Calculated properties

| Crystal | Space group | System | Method | Remark | Result |
|---|---|---|---|---|---|
| SrAgNiAs2 | I-4m2 | (100) surface, 6.4 Å film | PBE | - | electronic density of states near the Fermi level (within about 0.2 eV) 0.497 states/eV per atom |
| MoSeTe | P6<sub>3</sub>mc | two-dimensional structure, 5 layers | PBE+D3(BJ) | doubtful | E<sub>vac</sub> − E<sub>F</sub> 5.39 eV |
| Ga<sub>6</sub>NP<sub>2</sub>As<sub>3</sub> | Cm | - | PET-MAD-S 1.6 (machine-learned potential) | - | mean atomic volume 19.8 Å3/atom |
| MgB<sub>2</sub>TiO<sub>6</sub> | R-3 | neutral Mg<sub>Ti</sub>, 40-atom cell | PBEsol | - | average displacement of first-nearest-neighbor atoms away from the defect site 0.098 Å; maximum host-atom displacement 0.105 Å |
| Li<sub>2</sub>CuAgGa<sub>4</sub>S<sub>8</sub> | Amm2 | - | PBE+D3(BJ) | - | m<sub>e</sub>* 0.22 m_0 |
| NaLiAl2Se4 | C2221 | (100) surface, 9.1 Å film | PBEsol | - | ⟨d<sub>NN</sub>⟩ 2.485 Å; film thickness measured between the outermost atomic centers 9.145 Å; separation of the closest pair of atoms 2.391 Å |
| Sr<sub>2</sub>RuNbO<sub>6</sub>(100) surface | I4/m | 5.6 Å film | PBEsol | doubtful | electronic density of states near the Fermi level (within about 0.2 eV) 0.167 states/eV per atom; spin polarisation in the vicinity of the Fermi level -86.61 % |
| ordered Mg<sub>0.5</sub>Hg<sub>0.5</sub>Se<sub>0.5</sub>Te<sub>0.5</sub>(11-20) surface | R3m | 6.7 Å film | PBE | doubtful: it includes the strain energy of another functional's geometry | surface formation energy 0.28 J/m² |
| Ti2NbAl5 | Pmm2 | under -3% of biaxial strain in the (100) plane ({100} on the underlying tetragonal axes) | PBE | - | cell parameter a 3.918 Å; unit-cell parameter b 4.011 Å; lattice constant c 7.942 Å |
| ordered GaTe<sub>0.5</sub>Se<sub>0.5</sub> | R3m | two-dimensional structure, 1 layer | PBE0@PBE | doubtful | electron affinity (EA) 3.17 eV |
| TaSbO<sub>5</sub> | C2/m | - | HSE06@PBE | - | theoretical largest energy gap near the Fermi level 3.559 eV; theoretical energy of the lowest unoccupied state relative to the highest occupied state 3.559 eV |
| Hf<sub>3</sub>C<sub>2</sub>N(001) surface | Immm | 4.9 Å film | PBEsol | - | surface formation energy 4.29 J/m² |
| TaWN<sub>2</sub>(100) surface | Imm2 | 4.4 Å film | PBE | - | electronic density of states near the Fermi level (within about 0.2 eV) 0.910 states/eV per atom |
| FeNiB<sub>2</sub>(010) surface | Pmn2<sub>1</sub> | 10.4 Å film | PBE | doubtful | ⟨d<sub>NN</sub>⟩ 1.946 Å; film thickness measured between the outermost atomic centers 9.246 Å; separation of the closest pair of atoms 1.800 Å |
| ordered In<sub>0.5</sub>Ga<sub>0.5</sub>As | P3m1 | neutral Vac<sub>In</sub> (site 3 of 3), 36-atom cell, from the pure elements | PBEsol | - | defect formation enthalpy ΔH<sub>f</sub> 2.74 eV |
| ordered Sn<sub>0.5</sub>Ge<sub>0.5</sub>BiSbTe<sub>4</sub> | - | two-dimensional structure | r2SCAN | doubtful: it includes the strain energy of another functional's geometry | heat of formation -0.16 eV per atom |
| Cd<sub>2</sub>ZnS<sub>2</sub>Se(11-20) surface | P3m1 | 6.2 Å film | HSE06@PBE | - | theoretical electronic band gap 2.66 eV |
| GaAl<sub>2</sub>N<sub>3</sub> | Cmc2<sub>1</sub> | neutral Al<sub>Ga</sub>, 24-atom cell, from the pure elements | r2SCAN | doubtful: it includes the strain energy of another functional's geometry | defect formation enthalpy ΔH<sub>f</sub> -1.98 eV |
| HfZrSn2S8 | Pm | sheet, 1 layer | HSE06@PBE | - | theoretical electronic band gap 2.22 eV |
| SnSi3Ge4 | R3m | neutral Ge vacancy (site 4 of 4), 32-atom cell, from the pure elements | LDA | doubtful: it includes the strain energy of another functional's geometry | defect formation enthalpy ΔH<sub>f</sub> 1.95 eV |
| Ga2AlAs3 | Imm2 | - | PBE0@PBE | - | theoretical largest energy gap near the Fermi level 2.267 eV; theoretical energy of the lowest unoccupied state relative to the highest occupied state 2.267 eV |
| InGa<sub>2</sub>PAs<sub>2</sub> | P3m1 | Zn<sub>In</sub>, 1 in 4 | SevenNet-0 (machine-learned potential) | - | substitution energy -0.19 eV |
| Ga<sub>2</sub>AlAs<sub>2</sub>Sb(010) surface | Cm | 4.2 Å film | LDA | doubtful: it includes the strain energy of another functional's geometry | surface formation energy 0.64 J/m² |
| In<sub>3</sub>Ga<sub>3</sub>Se<sub>5</sub>Te | Cm | two-dimensional structure, 1 layer | PBE0@PBE | doubtful | IP 6.44 eV |